DFT results

With rev-vdW-DF2, we obtain for the reaction Ru(cyclo[C(CHCH3)CHCHCHCHCH])* → Ru* + cyclo[C(CHCH3)CHCHCHCHCH]* on Ru(0001) (remark: this method missed its lab check) an E_a from the adsorbed reactant of 0.36 eV. Calculations on SiH₂F* → SiH₂* + F* on Mo(110) with RPBE//rev-vdW-DF2 yield an E_a from the adsorbed reactant of 0.83 eV.